At the r²SCAN+rVV10 level, the α-Li2O(111)/trigonal Ge2Sb2Te5(0001) interface shows a W_sep of 0.296 J m⁻², a shortest nearest-neighbour distance across the interface of 2.87 Å and an interface dipole potential of -0.534 eV. According to HSE06 + spin-orbit coupling, the ZnxCd1−xSe (x = 0.375)–Hg0.125Cd0.6875Mg0.1875S0.375Se0.625 heterointerface on a (001) InP substrate has a conduction band offset of Hg0.125Cd0.6875Mg0.1875S0.375Se0.625 with respect to Zn0.375Cd0.625Se of -0.159 eV, a valence band offset of Zn0.375Cd0.625Se with respect to Hg0.125Cd0.6875Mg0.1875S0.375Se0.625 of 0.200 eV, a computed bandgap of Zn0.375Cd0.625Se of 1.62 eV and a computed bandgap of Hg0.125Cd0.6875Mg0.1875S0.375Se0.625 of 1.66 eV. According to dielectric-dependent PBE0, the a-P0.7In0.3O2.2/GaN interface (remark: a learned potential made the glass) has a computed E_g of the dielectric of 7.38 eV. At the r²SCAN+rVV10 level, the Ti3C2Cl2/monolayer ZrSe2 contact shows an unrelaxed separation energy per unit area of 0.246 J m⁻², an interfacial separation d_int of 3.38 Å, a WF of the contact of 4.53 eV and an E_vac(with sheet) − E_vac(without sheet) of 0.655 eV. At the r²SCAN+rVV10 level, the tetragonal Sn(110)/tetragonal HfSiS(001) interface shows a W_sep of 0.372 J m⁻², a shortest nearest-neighbour distance across the interface of 3.13 Å and a contact potential difference Φ(Sn) − Φ(HfSiS) of -0.234 eV. According to r²SCAN+rVV10 with HSE06 band edges, zircon-type TbPO4(110)/cubic Si(111), coincidence cell 2 (remark: 4f levels left out) has a valence band offset of TbPO4 with respect to Si of -5.11 eV and a conduction band offset of TbPO4 with respect to Si of 1.68 eV. At the r²SCAN+rVV10 level, the hexagonal AlN(10-10)/trigonal MgAl2C2(10-11) interface shows a W_sep of 1.48 J m⁻², a shortest nearest-neighbour distance across the interface of 1.93 Å and an interface dipole potential of 0.0280 eV. At the r²SCAN+rVV10 with HSE06 band edges level, LaOBr(001) covered by Sn(100) shows a φ_Bn of 1.47 eV. At the r²SCAN+rVV10 level, the IrO2(110)/monolayer PtSe2 contact shows an unrelaxed separation energy per unit area of 1.08 J m⁻², an interfacial separation d_int of 1.61 Å, a WF of the contact of 6.05 eV and an E_vac(with sheet) − E_vac(without sheet) of -1.19 eV. According to r²SCAN+rVV10, the body-centered cubic Nb(110)/palmierite-type Ba3P2O8(0001) interface (remark: this method failed a lab check: work of separation) has a W_sep of 0.616 J m⁻². According to DFT-r2SCAN, the IrSi/GaAs(001) interface has a specific interfacial energy of 1.51 J m⁻². According to r²SCAN+rVV10, the D88 Ti5Si3(10-10)/cubic Nb3Sn(110) interface, coincidence cell 2 has a W_sep of 5.22 J m⁻², a shortest nearest-neighbour distance across the interface of 2.52 Å and a contact potential difference Φ(Ti5Si3) − Φ(Nb3Sn) of 0.261 eV. At the r²SCAN+rVV10 level, HfC(001) covered by Y(0001) shows a W_sep of 2.66 J m⁻², a W_ad (capped at 2γ_metal) of 2.42 J m⁻², a wetting angle θ of 0 ° and an equilibrium interface separation d_eq of 2.35 Å. At the DFT-r2SCAN level, an amorphous SiO2/HfO2 stack with an oxide layer whose cations are 50% gadolinium and 50% tin (remark: a learned potential made the glass) shows a threshold voltage shift of -0.133 V, a thickness increment Δt of 2.68 Å and an energy per cation with respect to the bulk crystalline oxide of 0.249 eV. According to r²SCAN+rVV10 with HSE06 band edges, a SnS2/GeS heterobilayer (remark: this method failed a lab check: barrier for holes) has a valence band offset of GeS with respect to SnS2 of 1.77 eV. According to r²SCAN+rVV10, the orthorhombic perovskite YScO3(001)/rhombohedral Ba2NF(10-14) interface has a W_sep of 0.900 J m⁻², a shortest nearest-neighbour distance across the interface of 2.26 Å and an interface dipole potential of 1.74 eV. According to r²SCAN+rVV10, the hexagonal YCu5(10-10)/tetragonal NbAs(103) interface has a W_sep of 2.47 J m⁻², a shortest nearest-neighbour distance across the interface of 2.22 Å and a contact potential difference Φ(YCu5) − Φ(NbAs) of -1.49 eV. According to r²SCAN+rVV10, a PtTeS/ZrSeS heterobilayer has a binding energy between the layers of 14.4 meV/Å², an interface spacing of 3.21 Å and an interface dipole energy of 0.0681 eV. According to r²SCAN+rVV10 with HSE06 band edges, an orthorhombic PtGe2(110) contact on tetragonal LaCuOS(001) (remark: this method failed a lab check: a barrier's change between two metals on one substrate) has a φ_Bn of 2.21 eV and a φ_Bp of 0.642 eV. According to r²SCAN+rVV10, the orthorhombic KAuO2(010)/monoclinic Al2O3(100) interface has a W_sep of 0.303 J m⁻², a shortest nearest-neighbour distance across the interface of 2.92 Å and an interface dipole potential of -0.503 eV. According to r²SCAN+rVV10, SiSe (Cmc21) has a V/N of 24.4 A^3/atom. According to r²SCAN+rVV10 with HSE06 band edges, orthorhombic NdRhO3(011)/tetragonal MgF2(100), coincidence cell 2 (remark: 4f levels left out) has a valence band offset of NdRhO3 with respect to MgF2 of 4.75 eV and a conduction band offset of NdRhO3 with respect to MgF2 of -2.62 eV. According to r²SCAN with HSE06 band edges, the Mo/CdS(10-10) interface (remark: this method failed a lab check: a barrier's change between two contacts on one III–V crystal; this method failed a lab check: a barrier's change between two nitrides or other such compounds on Si or Ge) has a φ_Bn of 0.0265 eV and a φ_Bp of 2.14 eV. At the r²SCAN+rVV10 with HSE06 band edges level, hexagonal MoSe2(0001)/hexagonal ZnO(0001)A shows a valence band offset of MoSe2 with respect to ZnO of 0.334 eV and a conduction band offset of MoSe2 with respect to ZnO of -0.786 eV. According to r²SCAN+rVV10, the NbS2/monolayer WSi2N4 contact has an unrelaxed separation energy per unit area of 0.342 J m⁻², an interfacial separation d_int of 3.30 Å, a WF of the contact of 6.28 eV and an E_vac(with sheet) − E_vac(without sheet) of -1.06 eV. According to r²SCAN+rVV10 with HSE06 band edges, cubic AlSb(110)/cubic ZnSe(100) has a valence band offset of AlSb with respect to ZnSe of 1.06 eV and a conduction band offset of AlSb with respect to ZnSe of 0.277 eV. According to r²SCAN+rVV10, the trigonal SiTe2(0001)/monoclinic BiVO4(110) interface has a shortest nearest-neighbour distance across the interface of 3.23 Å and an interface dipole potential of -0.173 eV. At the r²SCAN+rVV10 level, the tetragonal MoO2(100)/tetragonal CuInS2(103) interface shows a shortest nearest-neighbour distance across the interface of 2.11 Å and an interface dipole potential of 0.652 eV. According to DFT-r2SCAN, an amorphous SiO2/HfO2 stack with an oxide layer whose cations are 75% holmium and 25% tungsten (remark: a learned potential made the glass) has a thickness increment Δt of 2.92 Å and an energy per cation with respect to the bulk crystalline oxide of -0.047 eV. At the DFT-HSE06 level, monoclinic BaAs2P (#12) shows a computed bandgap energy of 0.95 eV. According to DFT-HSE06, monoclinic In3AsP2 (#9) has a HSE06 Fermi surface complexity factor for electrons of 0.9, a smallest principal electron effective mass (HSE06) of 0.07 m0, a largest principal electron effective mass (HSE06) of 0.07 m0, a minimum same-k energy spacing from the lowest conduction band to the next near the conduction band minimum in HSE06 of 0.82 eV, an assured HSE06 conduction-band complexity factor of 0.9 and an assured DOS mass m_d* for electrons from HSE06 of 0.07 m0. According to r²SCAN+rVV10, the hexagonal TaS2(0001)/orthorhombic BaPdS2(110) interface, coincidence cell 2 has a shortest nearest-neighbour distance across the interface of 3.25 Å and an interface dipole potential of 2.42 eV.